Calculated properties

Crystal & Symmetry & Theory & Remark & Result \\
\hline
LaYTaNbO8 & C2 & MACE-MPA-0+D3(BJ) (machine-learned potential) & - & G_VRH 61.59 GPa; Hill-averaged Young's modulus 161.0 GPa; frequency of the highest optical mode at Γ in the computed cell 776.5 1/cm; E_mix (ref. LaYNb2O8 and LaYTa2O8, both C2) 0.250 meV atom⁻¹ \\
NbO4Y & P21, no. 4 & MACE-MPA-0 (machine-learned potential) & - & G_VRH 63.32 GPa; Hill-averaged Young's modulus 163.3 GPa; Poisson's ratio (Voigt–Reuss–Hill average) 0.290; longitudinal wave velocity of the polycrystalline aggregate 6.276 km/s; transverse elastic wave velocity in the polycrystal 3.415 km/s; Debye temperature from elastic wave velocities 488.3 K \\
As2Fe8PbSb & I4mm, no. 107 & MACE-MPA-0 (machine-learned potential) & - & G_VRH 27.86 GPa; Hill-averaged Young's modulus 74.17 GPa; frequency of the highest optical mode at Γ in the computed cell 214.9 1/cm \\
Ge2InO7Sc & C2, no. 5 & MACE-MPA-0 (machine-learned potential) & - & G_VRH 50.06 GPa; Hill-averaged Young's modulus 133.6 GPa; Poisson's ratio (Voigt–Reuss–Hill average) 0.334; longitudinal wave velocity of the polycrystalline aggregate 6.485 km/s; transverse elastic wave velocity in the polycrystal 3.237 km/s; Debye temperature from elastic wave velocities 457.8 K \\
B2NP & P-4m2, no. 115 & SevenNet-l3i5 (machine-learned potential) & doubtful: it relaxed to a cell whose proportions differ from the given one's by over 8% & G_VRH 155.7 GPa; Hill-averaged Young's modulus 387.5 GPa; C11 402.4 GPa; C12 113.4 GPa; C13 190.7 GPa; C33 529.0 GPa \\
ordered NbAs0.75P0.25 & Cm, no. 8 & PET-OMAD-S (machine-learned potential) & - & G_VRH 80.46 GPa; Hill-averaged Young's modulus 207.0 GPa; Poisson's ratio (Voigt–Reuss–Hill average) 0.286; longitudinal wave velocity of the polycrystalline aggregate 5.888 km/s; transverse elastic wave velocity in the polycrystal 3.221 km/s; Debye temperature from elastic wave velocities 417.6 K \\
Al4In4N12Sc3Y & P3m1, no. 156 & SevenNet-0+D3(BJ) (machine-learned potential) & - & G_VRH 77.74 GPa; Hill-averaged Young's modulus 203.8 GPa; C11 279.8 GPa; C12 138.8 GPa; C13 107.2 GPa; C33 350.4 GPa \\
FH2K9Te3 & P-3m1, no. 164 & PET-MAD-S 1.6 (machine-learned potential) & - & G_VRH 12.85 GPa; Hill-averaged Young's modulus 31.45 GPa; frequency of the highest optical mode at Γ in the computed cell 705.2 1/cm; E_mix (ref. K3TeF and K3TeH, both Pm-3m) -2.047 meV atom⁻¹ \\
Al4MgO8Zn & F-43m, no. 216 & MACE-MPA-0 (machine-learned potential) & - & G_VRH 98.85 GPa; Hill-averaged Young's modulus 253.1 GPa; C11 275.5 GPa; C12 150.1 GPa; C44 134.1 GPa \\
ordered CaI1.5Br0.5 & C2/m, no. 12 & PET-OMat-S (machine-learned potential) & - & G_VRH 8.20 GPa; Hill-averaged Young's modulus 20.71 GPa; frequency of the highest optical mode at Γ in the computed cell 193.9 1/cm; E_mix (ref. CaBr2 and CaI2, both Pnnm) 6.952 meV atom⁻¹; Poisson's ratio (Voigt–Reuss–Hill average) 0.263; longitudinal wave velocity of the polycrystalline aggregate 2.634 km/s \\
BiSbTe & P3m1 & PET-MAD-S 1.6 (machine-learned potential) & - & G_VRH 11.42 GPa; Hill-averaged Young's modulus 29.30 GPa; C11 55.54 GPa; C12 18.56 GPa; C13 18.32 GPa; C33 18.32 GPa \\
Ba2HfO6Zr & P4/mmm, no. 123 & r2SCAN+D3(BJ)-ATM & - & G_VRH 106.4 GPa; Hill-averaged Young's modulus 264.0 GPa; C11 307.2 GPa; C12 115.9 GPa; C13 86.66 GPa; C33 336.6 GPa \\
AlGa3In2Sb6 & Cm, no. 8 & MACE-MPA-0 (machine-learned potential) & - & G_VRH 15.42 GPa; Hill-averaged Young's modulus 40.77 GPa; frequency of the highest optical mode at Γ in the computed cell 193.4 1/cm; Poisson's ratio (Voigt–Reuss–Hill average) 0.322; longitudinal wave velocity of the polycrystalline aggregate 3.016 km/s; transverse elastic wave velocity in the polycrystal 1.546 km/s \\
F3HNa4 & Pm-3m, no. 221 & rev-vdW-DF2 & - & G_VRH 29.52 GPa; Hill-averaged Young's modulus 70.77 GPa; E_mix (ref. NaF and NaH, both Fm-3m) -0.732 meV atom⁻¹; Poisson's ratio (Voigt–Reuss–Hill average) 0.199; longitudinal wave velocity of the polycrystalline aggregate 5.649 km/s; transverse elastic wave velocity in the polycrystal 3.464 km/s \\
C5NNb3Ta3 & C2, no. 5 & PET-OMat-S (machine-learned potential) & - & G_VRH 135.9 GPa; Hill-averaged Young's modulus 347.6 GPa; frequency of the highest optical mode at Γ in the computed cell 750.9 1/cm; Poisson's ratio (Voigt–Reuss–Hill average) 0.279; longitudinal wave velocity of the polycrystalline aggregate 6.610 km/s; transverse elastic wave velocity in the polycrystal 3.659 km/s \\
AsCoNiSb & P3m1, no. 156 & SevenNet-l3i5 (machine-learned potential) & - & G_VRH 32.58 GPa; Hill-averaged Young's modulus 90.06 GPa; C11 160.5 GPa; C12 108.4 GPa; C13 102.6 GPa; C33 203.7 GPa \\
Sn5Ge2Si3 & R3m & GFN1-xTB (tight binding) & - & G_VRH 16.03 GPa; Hill-averaged Young's modulus 43.06 GPa; C11 58.67 GPa; C12 30.55 GPa; C13 37.20 GPa; C33 100.3 GPa \\
B3Ca2LiMg2N6 & Fmmm, no. 69 & PET-OMat-S (machine-learned potential) & - & G_VRH 30.40 GPa; Hill-averaged Young's modulus 82.12 GPa; frequency of the highest optical mode at Γ in the computed cell 1788 1/cm; Poisson's ratio (Voigt–Reuss–Hill average) 0.351; longitudinal wave velocity of the polycrystalline aggregate 7.133 km/s; transverse elastic wave velocity in the polycrystal 3.421 km/s \\
CdNbO7VZn & P1, no. 1 & PET-OMat-S (machine-learned potential) & - & G_VRH 26.07 GPa; Hill-averaged Young's modulus 70.12 GPa; frequency of the highest optical mode at Γ in the computed cell 900.3 1/cm; Poisson's ratio (Voigt–Reuss–Hill average) 0.345; longitudinal wave velocity of the polycrystalline aggregate 4.991 km/s; transverse elastic wave velocity in the polycrystal 2.429 km/s \\
AuCu2AsSeS3 & Cm & PET-OMat-S (machine-learned potential) & - & G_VRH 14.53 GPa; Hill-averaged Young's modulus 40.52 GPa; frequency of the highest optical mode at Γ in the computed cell 297.6 1/cm; E_mix (ref. AuCu2AsS4 and AuCu2AsSe4, both P-42m) 3.747 meV atom⁻¹ \\
LaLuAl2O6 & R3 & SevenNet-l3i5 (machine-learned potential) & - & G_VRH 95.85 GPa; Hill-averaged Young's modulus 240.6 GPa; frequency of the highest optical mode at Γ in the computed cell 712.9 1/cm; E_mix (ref. LuAlO3 and LaAlO3, both R3c) 25.59 meV atom⁻¹; Poisson's ratio (Voigt–Reuss–Hill average) 0.255; longitudinal wave velocity of the polycrystalline aggregate 6.390 km/s \\
ordered Sn0.5Si0.5O2 & Cmmm, no. 65 & r2SCAN meta-GGA & - & G_VRH 140.4 GPa; Hill-averaged Young's modulus 357.0 GPa; Poisson's ratio (Voigt–Reuss–Hill average) 0.271; longitudinal wave velocity of the polycrystalline aggregate 8.701 km/s; transverse elastic wave velocity in the polycrystal 4.878 km/s; Debye temperature from elastic wave velocities 753.1 K \\
La2NbCrGe6 & P-3m1 & SevenNet-0 (machine-learned potential) & - & G_VRH 34.31 GPa; Hill-averaged Young's modulus 91.53 GPa; frequency of the highest optical mode at Γ in the computed cell 285.0 1/cm; E_mix (ref. LaCrGe3 and LaNbGe3, both P63/mmc) -7.072 meV atom⁻¹; Poisson's ratio (Voigt–Reuss–Hill average) 0.334; longitudinal wave velocity of the polycrystalline aggregate 4.409 km/s \\
NiSi2Zr & Pmn21, no. 31 & SevenNet-0 (machine-learned potential) & - & G_VRH 44.74 GPa; Hill-averaged Young's modulus 121.9 GPa \\